Ti$_3$Na$_2$O$_7$ in P2$_1$/m was studied in PBEsol, where its B$_0$ equals 101 GPa.
Within r2SCAN, BiZr$_3$N in Pm$\bar{3}$m is found to have a magnetic moment per atom of 0.49 μB per atom.
Ni$_3$Ge$_4$ in C2/m was studied in r2SCAN, where its enthalpy of formation equals -0.19 eV per atom.
Within r2SCAN+U, Zn16VW7O32 in C2 is found to have a magnetic moment per atom of 0.00 μB per atom.
Within the study of doping limits (r2SCAN, against HSE06's band edges), Nb$_4$BaO$_{11}$ in P6$_3$22 is found to have an n-type pinning energy below the CBM of 0.48 eV and a Fermi-level limit for hole doping, measured upward from the top of the valence band of 2.11 eV.
RhHf$_7$P$_{16}$O$_{56}$ in P1 was studied in r2SCAN (remark: the magnetic order is undecided), where its maximum on-site magnetic moment equals 0.51 μ_B, its magnetisation μ$_{0M}$ equals 0.01 T and its energy of the lowest non-ferromagnetic order relative to the ferromagnetic state equals 0.0 meV per magnetic atom.
AuTlBr$_4$(111) surface in C2/c was studied in the study of adsorption in HSE06 (starting from r2SCAN+rVV10's structures), where its energy of adsorption of CO from the Heyd–Scuseria–Ernzerhof (HSE06) functional equals -0.06 eV.
Within r2SCAN, Ta$_2$KTe$_4$(20$\bar{1}$) surface in C2/m is found to have a work function φ of 4.98 eV.
In$_4$Cu$_3$Sr$_8$N$_5$ in Immm was studied in r2SCAN, where its volumetric mass density equals 5.26 g/cm3, its formation energy ΔE$_{cp}$ relative to the most competing phases equals -8 meV/atom, its atomisation energy per atom equals 3.61 eV per atom and its total density of states (TDOS) at E$_F$ equals 0.15 per eV per atom. In the lab, it shows a density of 5.26 g/cm³ (orthorhombic, single crystal, calculated from X-ray cell).
Within r2SCAN, A15 Mo3Sn in Pm-3n is found to have a shear modulus of elasticity of 111 GPa and an E-modulus of 286 GPa.
Within r2SCAN+rVV10, the (101) surface of TiSnSe3 in Pnma is found to have an E$_{surf}$ of 0.28 J/m².
W31Ru in Fm-3m was studied in r2SCAN, where its enthalpy of formation equals 0.03 eV per atom.
Nb2Ni3Ga in P63/mmc was studied in r2SCAN, where its shear modulus of elasticity equals 94 GPa and its E-modulus equals 244 GPa.
Within HSE06, Bi$_2$LaLi$_3$ in P$\bar{3}$m1 is found to have a computed direct band gap of 1.10 eV and a computed E$_{gap}$ with SO coupling of 0.00 eV.
AgTlSe in Pnma was studied in r2SCAN+rVV10, where its magnetic moment per atom equals 0.00 μB per atom.
In$_2$K$_2$Te$_3$ in C2/m was studied in r2SCAN+rVV10, where its computed direct band gap equals 1.32 eV.
Within r2SCAN, Ni$_{31}$FeMo$_{16}$ in Fmm2 is found to have an enthalpy of formation of -0.03 eV per atom.
famatinite Cu$_3$SbS$_4$ was studied in r2SCAN+rVV10, where its equilibrium crystal shape (ECS) elongation equals 1, its flatness of the equilibrium crystal shape equals 1.04, its largest {hkl} Wulff area fraction equals 49 %, its weighted surface energy of the Wulff shape equals 0.488 J/m², its formation energy of a 5 nm nanoparticle equals -0.234 eV per atom and its Wulff shape sphericity Ψ equals 0.93.
Within r2SCAN, Ti$_3$SiC in Pm$\bar{3}$m is found to have a mean atomic volume of 13.9 Å³ per atom.
Within r2SCAN+U, scaled to measurement, CaCN2 in R-3m is found to have a r²SCAN+U emission energy E$_{em}$ of Mn²⁺ of 1.88 eV.
The (110) surface of ScRhSb in F-43m was studied in r2SCAN, where its work function φ equals 3.98 eV.
Al$_4$CdSb$_4$S in R3m was studied in r2SCAN, where its minimum site-exchange energy of two unlike atoms equals 0.70 eV.
Within r2SCAN, CaGeSe$_2$ in R$\bar{3}$m is found to have a high-frequency dielectric constant ε$_∞$ (r2SCAN) of 9.53.
Co$_5$Fe$_4$Ge(20$\bar{1}$) surface in C2/m was studied in r2SCAN, where its work function φ equals 4.31 eV.